{"formula": "α-cristobalite SiO2(101) with 4.9 single silanols per nm²", "case": "etch step (*NH)SiF2(CH3) + HF(g) + NH3(g) → *NH2 + NH3(g) + SiF3(CH3)(g) (HF breaking the last Si-N back bond, with NH3 as the proton's relay), 1.63 nm² cell", "xc": "HSE06-D3(BJ)//r2SCAN+rVV10", "remark": "not checked against measurements; a proton is already shared or passed in the adsorbed state", "total binding energy of the two coadsorbed reactants relative to the free molecules and surface (negative if bound) [eV]": -1.69}
{"formula": "(0001)-oriented β-Si3N4 capped with Cl and NH at respective areal densities of 6.0 and 6.0 per nm²", "case": "etch step (*N)2(*NH)SiCl + HCl(g) + H2O(g) → (*N)(*NH)SiCl2 + *NH + H2O(g) (HCl breaking the Si-N back bond (to *N), with H2O as the proton's relay), periodic slab with a lateral area of 1.50 nm²", "xc": "HSE06-D3(BJ)//r2SCAN+rVV10 with a ωB97M-V cluster correction", "remark": "not checked against measurements", "total binding energy of the two coadsorbed reactants relative to the free molecules and surface (negative if bound) [eV]": -0.51}